At the PBEsol+DMFT level, MgV₂O₅ [Cmcm] (-1.2% uniaxial strain along [001]) shows a largest long-lived d-shell local moment in the paramagnetic state of 1.020 μ_B and a largest instantaneous d-electron local moment of 1.595 μ_B.

According to DFT-HSE06, PtZn7Cd [Fmm2] has an E_form of -0.1 eV atom⁻¹.

According to DFT-r2SCAN, Ni₃AgSn₂Bi [Cm] has an average volume per atom of 18 Å³ per atom.

At the r2SCAN+rVV10 level, Sc₃GaAl₄N₈ [Cm] (+1% biaxial strain in the (010) plane) shows a calculated lowest direct band-gap energy E_dir of 3.703 eV.